Calculations on HfTiZr6 (Cmmm) (on the lattice of HfTiNb6) with DFT-HSE06 yield a density of states within about 0.2 eV of the Fermi energy of 0.877 states/eV per atom. With LDA (VWN), we obtain for Au3Zn (P4/mmm) a density of states within about 0.2 eV of the Fermi energy of 0.287 states/eV per atom and an average v<sub>F</sub> of 10.94 10⁵ m/s. Calculations on ScSb (P63/mmc) (at 2 GPa) with DFT-HSE06 yield a density of states within about 0.2 eV of the Fermi energy of 0.149 states/eV per atom. With WC, we obtain for IrRu<sub>5</sub>CrTi (Amm2) (at 16 gigapascals) a density of states within about 0.2 eV of the Fermi energy of 0.982 states/eV per atom. With DFT (LDA), we obtain for Ta<sub>4</sub>CN (I-4m2) a density of states within about 0.2 eV of the Fermi energy of 0.769 states/eV per atom. With WC, we obtain for Ru4PtAl5 (P4/mmm) (on the lattice of Co4PtAl5) a density of states within about 0.2 eV of the Fermi energy of 0.501 states/eV per atom. Calculations on CdI2-type ZrTe<sub>2</sub> ([11-20] axis strained by +3%, remaining dimensions unchanged) with DFT (LDA) yield a density of states within about 0.2 eV of the Fermi energy of 0.302 states/eV per atom, an average v<sub>F</sub> of 3.977 10⁵ m/s, a ΔE vs. the undeformed cell of 6.292 meV per atom and an applied uniaxial stress (σ > 0 for tension) of 2.305 GPa. With DFT-HSE06, we obtain for Mo<sub>4</sub>N<sub>3</sub> (I4/mmm) a density of states within about 0.2 eV of the Fermi energy of 0.725 states/eV per atom. With DFT-PBEsol, we obtain for Ag1 C1 Lu2 Ru1 (P4/mmm) (on the lattice of La2RuAgC) a density of states within about 0.2 eV of the Fermi energy of 0.512 states/eV per atom, an isotropically averaged Drude plasma energy of 4.143 eV, a Drude ħω_p (ab-plane component) of 3.288 eV, an intraband plasma energy for polarisation parallel to the c axis of 5.465 eV, a directionally averaged resistivity–mean free path product of 15.86 10⁻¹⁶ Ω m² and a basal-plane ρλ of 22.46 10⁻¹⁶ Ω m². Calculations on NbTiGe (P-62m) with DFT (LDA) yield a density of states within about 0.2 eV of the Fermi energy of 0.765 states/eV per atom. Calculations on In<sub>4</sub>LaCa (Imm2) with DFT-PBEsol yield a density of states within about 0.2 eV of the Fermi energy of 0.567 states/eV per atom. With DFT-PBEsol, we obtain for ScCaS<sub>2</sub> (P4/mmm) a density of states within about 0.2 eV of the Fermi energy of 0.341 states/eV per atom, an average v<sub>F</sub> of 6.447 10⁵ m/s, a Voigt–Reuss–Hill shear modulus of 56.41 GPa, a Young's modulus E in the Hill approximation of 137.8 GPa, an elastic stiffness constant C<sub>11</sub> of 151.2 GPa and an elastic stiffness constant C<sub>12</sub> of 76.06 GPa. With r2SCAN+rVV10, we obtain for Ni<sub>5</sub>Ta (F-43m) a density of states within about 0.2 eV of the Fermi energy of 0.700 states/eV per atom. With HISS, we obtain for ordered Be<sub>2</sub>Zr<sub>0.5</sub>Ti<sub>0.5</sub> (Immm) (biaxially strained by -1% in the (001) plane) a density of states within about 0.2 eV of the Fermi energy of 0.348 states/eV per atom. With DFT (LDA), we obtain for TaRuNiCu (Pmmm) (-2.4% biaxial strain in the (001) plane, other dimensions held) a density of states within about 0.2 eV of the Fermi energy of 0.176 states/eV per atom, an average v<sub>F</sub> of 4.400 10⁵ m/s, a ΔE vs. the undeformed cell of 31.72 meV per atom and a ⟨σ<sub>∥</sub>⟩ (tension positive) of -17.40 GPa. With optB88-vdW, we obtain for Ga2Sb2S3Te3 (R-3m) a density of states within about 0.2 eV of the Fermi energy of 0.224 states/eV per atom.